Calculated properties

| crystal | system | functional | remark | per-cell gain in infrared absorption intensity, given as that of one equally tall line [km/mol] |
|---|---|---|---|---|
| (2×1) reconstruction of clean Si(001) | gain peak (mostly the scissor of BH2 bonded to Si and Sn) in the infrared difference spectrum (after less before, reacting groups only, field normal to the surface, 20 cm-1 line width) of the step BH3(g) → BH2* + H* (at the two atoms of one dimer (bare Si and bare Sn)), 2.4 nm² per periodic cell | r²SCAN+rVV10 | not checked against measurements; the product may have lower forms | 10 |
| hydroxylated (1-102) surface of α-Al₂O₃ at OH coverages of 4.1 nm⁻² (terminal) and 4.1 nm⁻² (bridging) | gain peak (mostly the bend of OH bonded to three Al; the 2nd highest in wavenumber of 3 such) in the infrared difference spectrum (after less before, reacting groups only, field normal to the surface, 20 cm-1 line width) of the step O-H* + HfCl4 → O-HfCl3* + HCl, 1.2 nm² per periodic cell | r²SCAN+rVV10 | not checked against measurements; the product may have lower forms | 5.4 |
| clean (0001) surface of ruthenium | gain peak (mostly the antisymmetric C-H stretch of CH3 bonded to N; the lower in wavenumber of 2 such) in the infrared difference spectrum (after less before, reacting groups only, field normal to the surface, 20 cm-1 line width) of the step Ti(NMe2)4 → Ti(NMe2)3* + NMe2*, 1.0 nm² per periodic cell | r²SCAN+rVV10 | not checked against measurements; the product may have lower forms | 71 |
| α-cristobalite SiO₂(101) surface with 4.9 single silanol groups per nm² | gain peak (mostly the O-H stretch of weakly hydrogen-bonded OH bonded to Si; the lower in wavenumber of 2 such) in the infrared difference spectrum (after less before, reacting groups only, field normal to the surface, 20 cm-1 line width) of the step La-O-H* + HfCl4 → La-O-HfCl3* + HCl (earlier: LaCp3 binds at O-H and loses Cp as CpH, then H2O replaces the grafted group's Cp with OH, releasing CpH (twice)), 1.6 nm² per periodic cell | r²SCAN+rVV10 | not checked against measurements; other bonds also changed, which the equation doesn't show; the product may have lower forms | 96 |
| NH₂/NH-terminated amorphous Si₃N₄ (4.3 NH₂/nm², 4.3 NH/nm²) | gain peak (mostly the C-H stretch of CH3 bonded to N) in the infrared difference spectrum (after less before, reacting groups only, field normal to the surface, 20 cm-1 line width) of the step N-H* + Hf(NMe2)4 → N-Hf(NMe2)3* + HNMe2, 1.2 nm² per periodic cell | r²SCAN+rVV10 | not checked against measurements; one small patch, and a learned potential made the glass; the product may have lower forms | 22 |